Simulation summary

crystal  system  method  remark  result
F in place of one Al atom 5.8 Å below the Al-terminated RuAl(100) surface  -  RPBE on rescaled rev-vdW-DF2 geometries  the same calculation in rev-vdW-DF2 missed its lab check on pure metals  energy to replace one aluminum atom with fluorine, referred to gaseous HF less half a molecule of H2 and to solid aluminum 6.07 eV
O-substituted ZrSi2(021) (Si-terminated, one Si → O, site depth 5.3 Å)  axes c < a < b, O relaxes off the site  BEEF-vdW on rescaled rev-vdW-DF2 geometries  the same calculation in rev-vdW-DF2 missed its lab check on pure metals  substitutional formation energy E_f (μ_O from gaseous H2O minus H2, μ_Si from bulk solid Si) 1.96 eV